| compound | symmetry | case | functional | remark | result |
|---|---|---|---|---|---|
| RhCo | P-6m2 | (11-20) surface, 5.2 Å film | DFT-PBEsol | - | surface energy 2.77 J/m2 |
| monoclinic SnSi$_{7}$C$_{8}$ | #8 | neutral missing C atom (site 1 of 8), 32-atom cell | DFT-r2SCAN | doubtful: the cell, or its vacuum, may be too small for this result | mean outward shift of the defect site's first shell of neighbours 0.172 Å; largest shift of a host atom 0.360 Å |
| rhombohedral ScBiAl$_{2}$O$_{6}$ | #146 | - | PBEsol0 | - | calculated widest gap near the Fermi level 4.800 eV; calculated gap between filled and empty levels 4.800 eV |
| LiBiO3 | R-3c | N substituting for O, 16.7% N | RPBE | - | net spin moment of the cell 1 μB; largest spin moment on one atom 0.988 μB |
| cubic ordered Cs$_{0.5}$Rb$_{0.5}$SbO$_{3}$ | Fm-3m | substitutional tin on the antimony site, 25% Sn doping | DFT-PBEsol | - | lattice constant a 8.215 Å; mean distance from the doped site to its 6 nearest neighbours 2.108 Å; change in volume per atom 1.422 % |
| delafossite PdCoO$_{2}$(10-10) surface | - | 5.0 Å film | DFT-PBE | - | density of states within about 0.2 eV of the Fermi level 0.808 states/eV per atom |
| monoclinic Ta$_{3}$Nb$_{2}$C$_{5}$ | #12 | - | DFT (LDA) | doubtful: it includes the strain energy of another functional's geometry | formation energy -0.70 eV/atom |
| aluminium antimonide | - | (110) slab, about 9 Å thick | DFT-PBE | - | calculated band gap 0.81 eV |
| monoclinic Co$_{6}$Ni$_{2}$Si$_{3}$Ge | #6 | - | MACE-MPA-0 (machine-learned potential) | - | transverse speed of sound in a polycrystal 3.354 km/s; elastic Debye temperature 504.0 K |
| tetragonal yttrium nickel borocarbide(100) surface | #139 | 5.3 Å film | DFT-PBE | doubtful: it includes the strain energy of another functional's geometry | surface energy 2.17 J/m2 |
| Al$_{2}$SeS | - | atomically thin sheet | DFT-r2SCAN | - | electron affinity 3.90 eV |
| orthorhombic GeSi$_{3}$ | #63 | substitutional Co on the Si site (next to 1 Ge and 3 Si), 1 in 24 | DFT-PBEsol | - | substitution energy 1.45 eV |
| BaNCSCl | P21/m | - | HSE06@PBE | - | calculated band gap 5.28 eV |
| orthorhombic HfZr$_{2}$CN$_{2}$(010) surface | #44 | 6.9 Å film | DFT-PBE | - | density of states within about 0.2 eV of the Fermi level 0.302 states/eV per atom |
| rhombohedral ZnCdGeSiO$_{6}$ | #146 | - | DFT-r2SCAN | - | lattice constant a 4.953 Å; lattice constant c 14.43 Å |
| rhombohedral MoAsF | #160 | atomically thin sheet, 1 layer | HSE03 | doubtful | ionization energy 6.13 eV |